hydroxylated α-cristobalite SiO2(101) (single silanols, 4.9 OH/nm²), band of the antisymmetric Si-O stretch of O bonded to two Si (one mode per cell) at the reacting site after the step O-SiMe3* + Si2Cl6 → O-Si(SiCl3)Cl2* + SiMe3Cl (earlier: SiMe3(NMe2) binds at O-H and loses NMe2 as HNMe2; SiCl3 = trichlorosilyl), 1.6 nm² surface cell
functional: r²SCAN+rVV10
remark: such values missed their lab check in r2SCAN+rVV10; the product may have lower forms
harmonic frequency ω: 1119 cm^-1
harmonic frequency ω of the deuterated analog (D for H): 1118 cm^-1